1. pre-reactive complex of MoOCl4 and N2H4 in their gas-phase addition to form Mo(NH2NH)(OH)Cl4, spin multiplicity 1: PBE0-D3(BJ)//ωB97X-D3(BJ) (remark: not checked against measurements) 298 K enthalpy referenced to the isolated reactants -89.2 kJ mol⁻¹
2. (2×1)-reconstructed Si(100) carrying one H on every dimer atom, etch step (*Si)2(*SiH)SiF + HF(g) + HF(g) → (*Si)2SiF2 + *SiH2 + HF(g) (HF breaking the Si-Si dimer bond, with a second HF as the proton's relay), simulation cell with a 1.18 nm² cross-section parallel to the surface: rev-vdW-DF2//r²SCAN+rVV10 (remark: not checked against measurements) coadsorption energy of the two molecules before reaction (negative = bound) -0.65 eV, energy of the separated products relative to the separated reactants, at the most favourable site found -1.43 eV
3. monoclinic HfO2 (P21/c), interstitial Ta, charge +2, spin 1/2, about C1 symmetry, nucleus: Ta with 7 O at 2.07 to 2.39 Å and 2 Hf at 2.54 to 2.76 Å, part of the defect and with the most spin: HSE Voronoi spin population of the atom 0.496 electrons, net s-electron spin within the atom's projector augmented-wave sphere 0.130 electrons, atomic p spin population ρp (PAW sphere) 0.006 electrons, integrated d spin density inside the atomic PAW sphere 0.423 electrons, atomic f spin population ρf (PAW sphere) 0.002 electrons
4. InGaZnO4 (amorphous, low density, 4.75 g/cm³), O atom (bonded to 1 In, 1 Ga and 1 Zn at 1.87 to 2.12 Å), defect-free, melt-quenched sample 4: LAK on r²SCAN geometries (remark: such values missed their lab check; a learned potential made the glass) C_Q (e²qQ/h) of ¹⁷O 4.46 MHz
5. gas-phase reaction B(OtBu)3 + H2S → B(OtBu)2(SH) + tBuOH: r²SCAN-D4//PBE0-D3(BJ) (remark: not checked against measurements) enthalpy change of the reaction at 298 K 64.8 kJ mol⁻¹
6. the gas-phase reaction Al(acac)(CH3)2 → Al(acac)(CH3) + CH3, acac: acetylacetonate: a collision-limit estimate on PBE0-D3(BJ) with Lindemann falloff (remark: not checked against measurements) log10 of the upper-bound first-order rate constant (s⁻¹) at 300 °C under 100 Pa of N2 -10.8
7. N vacancy near the Si3N4/Al0.25Ga0.75N interface, polar faces of Al0.25Ga0.75N, 2.3 Å into amorphous Si3N4 from interface 2 (N face, (000-1), of Al0.25Ga0.75N), site bonded to 3 Si: HSE (remark: one site in one model; one charge is only metastable; the defect moves or rebonds away from this site; not converged with the cell's size; this method missed its lab check; includes rebonding) mass-weighted structural difference between the equilibrium geometries in charge states -1 and -3 10.9 amu^½ Å
8. amorphous HfF4 (a-HfF4), reaction Hf(CO)2* + 4 F* → Hf vacancy + HfF4(CO)2(g) at a top Hf atom (originally bonded to 6 F), simulation cell with a 1.39 nm² cross-section parallel to the surface: HSE06-D3(BJ)//r²SCAN+rVV10 (remark: not checked against measurements; a state may be metastable; one site of one small amorphous model) energy cost of releasing the etch product from the surface into the gas phase 2.63 eV
9. Na3Cu4S4 (Pbam), r2SCAN-optimized geometry with lattice parameters c < a < b: r²SCAN ballistic conductance per unit area across the (001) plane 0.354 ×10¹⁵ S/m², ballistic conductance per unit area across the (100) plane 0.0307 ×10¹⁵ S/m², ballistic conductance per unit area across the (010) plane 0.0237 ×10¹⁵ S/m², ballistic conductance per unit area across the (110) plane 0.0299 ×10¹⁵ S/m², ballistic conductance per unit area across the (101) plane 0.315 ×10¹⁵ S/m², ballistic conductance per unit area across the (011) plane 0.343 ×10¹⁵ S/m²
10. amorphous In-Zn mixed oxide with a molar In-to-Zn ratio of 2:1, O atom (bonded to 3 In and 1 Zn at 1.97 to 2.27 Å), defect-free, melt-quenched sample 2: r²SCAN with semicore states (remark: such values missed their lab check; a learned potential made the glass; the sign means little, as η is near 1) C_Q (e²qQ/h) of ¹⁷O -2.22 MHz
11. one adsorbed Hf atom on an Ru(0001) substrate: r²SCAN+rVV10 (remark: this method missed its lab check on barriers; the program warned about an electronic state) Ed (hopping, easiest direction) 0.402 eV
12. gas-phase dissociative electron attachment e⁻ + AlH2(NMe3) → AlH(NMe3)⁻ (as loosely held pieces) + H: B2GP-PLYP-D3(BJ)//ωB97X-D3(BJ) (remark: not checked against measurements) thermochemical threshold at 0 K 2.99 eV
13. bare Mo(110) versus 4H-SiC(0001), with one OH on each top Si atom, initial uptake of MoCl5 after the inhibitor aniline (100 Pa; a full layer wherever it stays), precursor at 10 Pa: transition-state theory on rev-vdW-DF2//r²SCAN+rVV10 (no better than guessing on published processes) (remark: this method missed its lab check on sticking probabilities; first steps on ideal surfaces, not a film's selectivity; the limits are for a further step that takes 1 s or no time; this approach missed its lab check on selectivity; uptake on hydroxylated SiC may be too high) lower limit of log10 of the uptake rate on Mo(110) over that on hydroxylated SiC at 250 °C 6.5, upper-bound estimate of the decadic logarithm of the uptake-rate ratio of Mo(110) to hydroxylated SiC at 250 °C 9.4
14. rutile TiO2 with 1 Al for Ti and 1 interstitial H in 8 formula units, lowest arrangement found, (110) film clamped to the lattice of IrO2, space group P1, the ideal rutile cell's axes a ≤ b: LDA (remark: not checked against measurements; undoped rutile TiO2 comes out much too soft; includes local shifts around the defects) mean Ti polar displacement along the a axis 0.015 Å, mean polar off-centring of titanium along the b axis 0.028 Å, mean Ti polar displacement along the c axis 0.185 Å
15. cadmium sulfide (P63mc), Co substituting for Cd at the I2 intrinsic stacking fault on (0001), defect charge of 0: HSE06 on r²SCAN geometries (remark: not checked against measurements) ΔE_seg (site adjacent to the fault plane, nearest position, negative = segregation favored) -0.007 eV
16. the gas-phase dissociative electron attachment e⁻ + Te(NMe2)(OH) → Te(OH) + NMe2⁻: B2GP-PLYP-D3(BJ)//ωB97X-D3(BJ) (remark: not checked against measurements) thermochemical threshold at 0 K 1.54 eV